Simulation summary

At the r²SCAN level, interstitial I (I_i) in dititanium nitride (space group P42/mnm) (favoured position for I, neighbours 8 Ti and 3 N, strong Ti/N relaxation off the ideal lattice) shows a vibrational energy ħω of I in the fixed host (lowest of three modes) of 17 meV, a vibrational energy ħω of I in the fixed host (middle of three modes) of 25 meV and a vibrational energy ħω of I in the fixed host (highest of three modes) of 31 meV.